Within r²SCAN, a (0 1 0)-oriented Ge1 Pd2 Y1 surface (Pnma) (outermost layer a half layer of Pd, subsurface YGe) is found to have a work function φ of 3.83 eV. Within r²SCAN, a (1 1 0)-oriented As1 Mn1 V1 surface (P4/nmm) (outermost layer MnAs, subsurface V) is found to have a work function φ of 4.05 eV. The (010) surface of LaFeSi2 (Cmcm) (ending in half a plane of La over Si) was studied in r²SCAN, where its work function φ equals 2.15 eV. a (101̄1)-oriented Ga3 Sb3 Y10 surface (P6̄2m) (outermost layer YSb, subsurface YGa) was studied in r²SCAN, where its work function φ equals 3.39 eV. a (1 1 2)-oriented In1 Ni4 Sb3 Sr2 surface (P4̄m2) (outermost layer NiSb, subsurface Sr₂Ni₂InSb) was studied in r²SCAN, where its work function φ equals 3.71 eV. Within r²SCAN, a (0 0 1)-oriented Al1 La2 Ni2 surface (C2/c) (outermost layer Al, subsurface La) is found to have a work function φ of 3.44 eV. a (0 1 1)-oriented Hg3 Se1 Te2 surface (Imm2) (outermost layer Te, subsurface Hg) was studied in r2SCAN+rVV10, where its work function φ equals 4.10 eV. Within r²SCAN, a (1 0 0)-oriented B2 Fe1 Rh5 Sc2 surface (P4/mbm) (outermost layer Sc, subsurface Rh) is found to have a work function φ of 4.17 eV. The (10-10) surface of D024 ZrPt3 (P63/mmc) (ending in ZrPt over 4 Pt) was studied in r²SCAN, where its work function φ equals 4.68 eV. a (0 0 1)-oriented Ag4 Cu3 F10 surface (I4/mmm) (outermost layer CuF₂, subsurface Ag) was studied in r²SCAN, where its work function φ equals 5.95 eV. The (131) surface of Sr5YSe6 (C2/m) (ending in Se over Sr5YSe4) was studied in r2SCAN+rVV10, where its work function φ equals 1.93 eV. Within r²SCAN, a (1 1 0)-oriented Cu1 Mg4 Y1 surface (Cmmm) (outermost layer a half layer of Mg, subsurface Mg and Mg) is found to have a work function φ of 3.50 eV.